We ran r2SCAN on monoclinic CaPbSn2TeS3 in C2/m (remark: doubtful: the cell and its end members may not have kept one structure) and found that its ΔH_mix relative to CaPbSn2Te4 (Imma) and CaPbSn2S4 (Imma) is 80.66 meV/atom.